First-principles data

Q: What does r2SCAN give for strontium calcium bismuth nitride (SrCa₂BiN₃) (P2₁/m)?
A: The volume is 21.6 Å3/atom.

Q: What does r2SCAN give for molybdenum manganese gallium carbide (MoMn₃Ga₂C₂) (P3m1)?
A: The volume is 11.8 Å3/atom.

Q: What does r2SCAN give for sodium silver hafnium oxide (NaAg₃Hf₂O₆) (P6₃22)?
A: The volume is 14.6 Å3/atom.

Task: estimate the r2SCAN+U+rVV10 result for BiCoGeO5 (P-1).
Answer: volume 13.2 Å3/atom

Q: What does r2SCAN+rVV10 give for VMoS4F (P1)?
A: The volume is 18.1 Å3/atom.

Q: What does r2SCAN+rVV10 give for iridium tantalum oxide (IrTaO₅) (P2₁/c)?
A: The volume is 11.2 Å3/atom.

Q: What does HSE06 give for ordered Mg₀.₄Cd₀.₆GeP₂ (I4̄)?
A: The volume is 22.3 Å3/atom.

Task: estimate the r2SCAN result for iron hafnium zirconium nitride (FeHf₂ZrN₅) (P1).
Answer: volume 12.2 Å3/atom

Q: What does r2SCAN+U give for CuMn(CO3)2 (P21/c)?
A: The volume is 9.8 Å3/atom.

Q: What does r2SCAN+U+rVV10 give for FeTiSnO6 (P-31c)?
A: The volume is 10.9 Å3/atom.

Q: What does r2SCAN give for CaSeO₄ (calcium selenate) (Cmcm)?
A: The volume is 15.2 Å3/atom.

Task: estimate the HSEsol result for Sr21Bi8Br18 (Fm-3m).
Answer: volume 39.9 Å3/atom